Calculated properties

Q: What does SevenNet-l3i5 (machine-learned potential) give for the barium indium oxide Ba2In2O5 (C2/m)?
A: The incompressibility is 67 GPa.

Task: estimate the HSE06+D3(BJ) result for LaBiO2I2 (P4mm).
Answer: average electron effective mass 0.24 m_0

Q: What does RPA@r2SCAN give for CoSnSi (F-43m)?
A: The E_form is -0.02 eV per atom.

Q: What does RS-DDH give for Hf2SnGeO8 (C222)?
A: The computed VBM–CBM gap is 5.60 eV.

Task: estimate the r2SCAN result for Cs2PbCl2At2 (I4/mmm) (at 3 GPa).
Answer: εs 8.3

Q: What does HSE06 give for the lanthanum yttrium aluminum sulfide La3YAl4S12 (Pm)?
A: The computed VBM–CBM gap is 3.07 eV.

Task: estimate the r2SCAN result for the hafnium cobalt phosphide Hf4CoP (I422).
Answer: mass density 12.62 g/cm3, mean nearest-neighbor separation 2.697 angstrom, cell length a 6.268 angstrom, unit-cell edge length c 5.384 angstrom and ⟨dNN⟩ (Hf site, 15-fold coordination) 3.114 angstrom

Task: estimate the HSE06 result for the calcium platinum nitride CaPtN (P42/mmc) (+4.5% equibiaxial strain in (110), other strain components zero).
Answer: computed VBM–CBM gap 0.00 eV

Task: estimate the PBEsol result for Ga2AlPAs2 (P3m1).
Answer: transverse sound velocity vt of the polycrystalline aggregate 3.185 km s⁻¹ and Debye temperature from elastic constants 376.3 K

Q: What does PBEsol give for intermetallic Pd4CuIn (P3m1)?
A: The orientation-averaged ρλ product is 10.39 10⁻¹⁶ Ω m², the bulk resistivity × MFP, basal plane is 8.265 10⁻¹⁶ Ω m², the c-axis resistivity scaling figure of merit (ρ0λ) is 21.39 10⁻¹⁶ Ω m², the VRH Poisson's ratio is 0.390, the aggregate compressional wave velocity VP is 4.338 km s⁻¹ and the transverse sound velocity vt of the polycrystalline aggregate is 1.839 km s⁻¹.

Task: estimate the rVV10 result for Sn2ZrF8 (C2/m) (-2.4% biaxial strain in the (001) plane).
Answer: total energy per atom referenced to zero strain 3.558 meV per atom and ⟨σ∥⟩ (tension positive) -1.311 GPa

Q: What does PBEsol give for Sc2GaAlN4 (P4/mmm) (at 5 GPa)?
A: The mean atomic volume is 9.9 Å^3/atom.

Q: What does r2SCAN give for intermetallic TaNbWRu (P4mm)?
A: The phonon-limited in-plane resistivity ρab at room temperature is 12.65 μΩ·cm, the e-ph resistivity at room temperature (I ∥ c) is 14.58 μΩ·cm, the electron-phonon coupling strength λ is 0.237 and the conduction-electron mean free path at room temperature is 17.01 nm.

Q: What does SevenNet-0 (machine-learned potential) give for Cu5SnSi (P4/mmm)?
A: The softest optical mode frequency at q = 0 (negative if unstable) is 60.90 1/cm.

Task: estimate the r2SCAN+rVV10 result for SnSc2Se4 (R-3m).
Answer: mass density 4.957 g/cm3, mean nearest-neighbor separation 2.739 angstrom, cell length a 3.952 angstrom, unit-cell edge length c 38.96 angstrom and ⟨dNN⟩ (Sc site, 6-fold coordination) 2.745 angstrom

Task: estimate the PET-MAD-S 1.6 (machine-learned potential) result for the barium strontium hafnium oxide Ba2SrHf2O7 (I4/mmm).
Answer: Voigt–Reuss–Hill shear modulus 77.01 GPa, polycrystalline Young's modulus (Hill) 193.2 GPa, c11 282.9 GPa, c12 60.67 GPa, c13 65.70 GPa and c33 231.7 GPa

Q: What does LDA give for Tl2Cu6SeS3 (Cm)?
A: The alloy formation enthalpy from the C2/m parent compounds TlCu3Se2 and TlCu3S2 is 3.229 meV per atom.

Q: What does PBEsol give for the magnesium zinc sulfide Mg4ZnS5 (R-3m)?
A: The c13 is 45.13 GPa, the c33 is 154.6 GPa, the c44 is 50.03 GPa, the VRH Poisson's ratio is 0.240, the aggregate compressional wave velocity VP is 6.917 km s⁻¹ and the transverse sound velocity vt of the polycrystalline aggregate is 4.043 km s⁻¹.

Q: What does PBEsol give for NbPt2 (Immm)?
A: The near-Fermi-level density of states (DOS, window half-width ≈ 0.4 eV) is 0.562 states/eV per atom.

Task: estimate the HSE06 result for intermetallic Mn2SnNi9 (P-3m1).
Answer: computed VBM–CBM gap 0.00 eV

Q: What does PBEsol give for the titanium gallium boride TiGaB (P-6m2) (remark: doubtful: the cell and its end members may not have kept one structure)?
A: The alloy formation enthalpy from the P6/mmm parent compounds TiB2 and TiGa2 is 396.1 meV per atom.

Q: What does M08-HX give for KCN (Cc)?
A: The computed VBM–CBM gap is 9.33 eV.

Task: estimate the GFN1-xTB (tight binding) result for NbRh7 (Fm-3m).
Answer: incompressibility 209 GPa

Q: What does LDA give for intermetallic MnAl (Pm-3m) (+1.6% equibiaxial strain in (110), other strain components zero)?
A: The near-Fermi-level density of states (DOS, window half-width ≈ 0.2 eV) is 1.097 states/eV per atom, the ⟨vF⟩ is 2.587 10⁵ m/s, the spin polarization ratio near the Fermi energy is -82.67 %, the highest spin moment of any atom is 1.792 μB, the total energy per atom referenced to zero strain is 7.696 meV per atom and the ⟨σ∥⟩ (tension positive) is 6.162 GPa.
Experimentally, unstrained MnAl (τ, P4/mmm) has an ordered moment of 1.94 μB (for Mn).